{"compound": "gaseous Mg(OiPr)2", "system": "name: diisopropoxomagnesium", "method": "binary-encounter-Bethe (BEB) theory on Hartree-Fock orbitals with an ωB97M-V threshold", "remark": "this method missed its lab check", "maximum total electron ionization cross section σ_max [Å²]": 21.9}
{"compound": "gaseous CBr2", "system": "name: dibromomethylene", "method": "binary-encounter-Bethe (BEB) theory on G0W0 levels//ωB97X-D3(BJ)", "remark": "this method missed its lab check", "maximum total electron ionization cross section σ_max [Å²]": 10.4}
{"compound": "gaseous SO3", "system": "name: sulfur trioxide", "method": "binary-encounter-Bethe (BEB) theory on G0W0 levels//ωB97X-D3(BJ)", "remark": "this method missed its lab check", "maximum total electron ionization cross section σ_max [Å²]": 6.53}
{"compound": "gaseous Sc(SMe)3", "system": "name: tris(methanethiolato)scandium", "method": "binary-encounter-Bethe (BEB) theory on G0W0 levels//ωB97X-D3(BJ)", "remark": "not checked against measurements", "maximum total electron ionization cross section σ_max [Å²]": 26.0, "E(σ_max) for electron-impact ionization [eV]": 64}
{"compound": "gaseous La(OH)3", "system": "name: trihydroxolanthanum", "method": "binary-encounter-Bethe (BEB) theory on G0W0 levels//ωB97X-D3(BJ)", "remark": "not checked against measurements", "maximum total electron ionization cross section σ_max [Å²]": 12.4, "E(σ_max) for electron-impact ionization [eV]": 83}
{"compound": "gaseous ReBr", "system": "name: rhenium monobromide", "method": "binary-encounter-Bethe (BEB) theory on G0W0 levels//ωB97X-D3(BJ)", "remark": "not checked against measurements; a ground state's spin is unsure", "maximum total electron ionization cross section σ_max [Å²]": 10.8, "E(σ_max) for electron-impact ionization [eV]": 60}
{"compound": "gaseous (CF3)2CHOH", "system": "name: hexafluoroisopropanol", "method": "binary-encounter-Bethe (BEB) theory on G0W0 levels//ωB97X-D3(BJ)", "remark": "this method missed its lab check", "maximum total electron ionization cross section σ_max [Å²]": 13.4}
{"compound": "gaseous SnCl2(thf)", "system": "name: dichloro(tetrahydrofuran)tin", "method": "binary-encounter-Bethe (BEB) theory on G0W0 levels//ωB97X-D3(BJ)", "remark": "this method missed its lab check", "maximum total electron ionization cross section σ_max [Å²]": 23.8}
{"compound": "gaseous Sr(allyl)", "system": "name: (allyl)strontium", "method": "binary-encounter-Bethe (BEB) theory on G0W0 levels//ωB97X-D3(BJ)", "remark": "this method missed its lab check", "maximum total electron ionization cross section σ_max [Å²]": 14.2}
{"compound": "gaseous CHBr", "system": "name: bromomethylene", "method": "binary-encounter-Bethe (BEB) theory on G0W0 levels//ωB97X-D3(BJ)", "remark": "this method missed its lab check; a ground state's spin is unsure", "maximum total electron ionization cross section σ_max [Å²]": 6.64}
{"compound": "gaseous GeCl(NH2)3", "system": "name: triaminochlorogermane", "method": "binary-encounter-Bethe (BEB) theory on Hartree-Fock orbitals with an ωB97M-V threshold", "remark": "this method missed its lab check", "maximum total electron ionization cross section σ_max [Å²]": 13.3}
{"compound": "gaseous Ru(NMe2)", "system": "name: (dimethylamido)ruthenium", "method": "binary-encounter-Bethe (BEB) theory on G0W0 levels//ωB97X-D3(BJ)", "remark": "not checked against measurements", "maximum total electron ionization cross section σ_max [Å²]": 17.9, "E(σ_max) for electron-impact ionization [eV]": 68}
{"compound": "gaseous ScF", "system": "name: scandium monofluoride", "method": "binary-encounter-Bethe (BEB) theory on Hartree-Fock orbitals with an ωB97M-V threshold", "remark": "not checked against measurements; its ionization threshold is unsure; spin-contaminated", "maximum total electron ionization cross section σ_max [Å²]": 5.90, "E(σ_max) for electron-impact ionization [eV]": 58}
{"compound": "gaseous [InH3]2", "system": "name: indium trihydride dimer", "method": "binary-encounter-Bethe (BEB) theory on Hartree-Fock orbitals with an ωB97M-V threshold", "remark": "this method missed its lab check", "maximum total electron ionization cross section σ_max [Å²]": 10.1}
{"compound": "gaseous MoCl6", "system": "name: molybdenum hexachloride", "method": "binary-encounter-Bethe (BEB) theory on G0W0 levels//ωB97X-D3(BJ)", "remark": "not checked against measurements", "maximum total electron ionization cross section σ_max [Å²]": 25.7, "E(σ_max) for electron-impact ionization [eV]": 68}
{"compound": "gaseous MoCl3", "system": "name: molybdenum trichloride", "method": "binary-encounter-Bethe (BEB) theory on G0W0 levels//ωB97X-D3(BJ)", "remark": "not checked against measurements", "maximum total electron ionization cross section σ_max [Å²]": 15.2, "E(σ_max) for electron-impact ionization [eV]": 69}
{"compound": "gaseous InH3(NMe3)", "system": "name: trihydrido(trimethylamine)indium", "method": "binary-encounter-Bethe (BEB) theory on Hartree-Fock orbitals with an ωB97M-V threshold", "remark": "this method missed its lab check", "maximum total electron ionization cross section σ_max [Å²]": 15.5}
{"compound": "gaseous PS2", "system": "name: phosphorus disulfide", "method": "binary-encounter-Bethe (BEB) theory on G0W0 levels//ωB97X-D3(BJ)", "remark": "this method missed its lab check", "maximum total electron ionization cross section σ_max [Å²]": 11.2}
{"compound": "gaseous BMe3(NMe3)", "system": "name: trimethyl(trimethylamine)boron", "method": "binary-encounter-Bethe (BEB) theory on Hartree-Fock orbitals with an ωB97M-V threshold", "remark": "this method missed its lab check", "maximum total electron ionization cross section σ_max [Å²]": 21.8}
{"compound": "gaseous Rh(OAc)3", "system": "name: tris(acetato)rhodium", "method": "binary-encounter-Bethe (BEB) theory on G0W0 levels//ωB97X-D3(BJ)", "remark": "not checked against measurements", "maximum total electron ionization cross section σ_max [Å²]": 29.8, "E(σ_max) for electron-impact ionization [eV]": 86}
{"compound": "gaseous CF3CH2OCF2CHF2", "system": "name: 1,1,2,2-tetrafluoroethyl 2,2,2-trifluoroethyl ether", "method": "binary-encounter-Bethe (BEB) theory on G0W0 levels//ωB97X-D3(BJ)", "remark": "this method missed its lab check", "maximum total electron ionization cross section σ_max [Å²]": 16.5}
{"compound": "gaseous IrMe(CO)4", "system": "name: tetracarbonyl(methyl)iridium", "method": "binary-encounter-Bethe (BEB) theory on G0W0 levels//ωB97X-D3(BJ)", "remark": "not checked against measurements", "maximum total electron ionization cross section σ_max [Å²]": 21.3, "E(σ_max) for electron-impact ionization [eV]": 84}
{"compound": "gaseous AlCl2(AsH3)", "system": "name: (arsine)dichloroaluminium", "method": "binary-encounter-Bethe (BEB) theory on Hartree-Fock orbitals with an ωB97M-V threshold", "remark": "this method missed its lab check", "maximum total electron ionization cross section σ_max [Å²]": 14.4}
{"compound": "gaseous Si(CF3)Cl2", "system": "name: dichloro(trifluoromethyl)silicon", "method": "binary-encounter-Bethe (BEB) theory on G0W0 levels//ωB97X-D3(BJ)", "remark": "this method missed its lab check", "maximum total electron ionization cross section σ_max [Å²]": 13.9}